First-principles data

| Crystal | Symmetry | Theory | Remark | Enthalpy of mixing ΔH_mix from the P-43m end members MgCd3S4 and MgCd3Se4 [meV atom⁻¹] |
|---|---|---|---|---|
| Cd3MgSSe3 | R3m | HSE06 | doubtful: it includes the strain energy of another functional's geometry | 4.532 |
| Cd3MgS3Se | R3m | WC | doubtful: it includes the strain energy of another functional's geometry | 4.600 |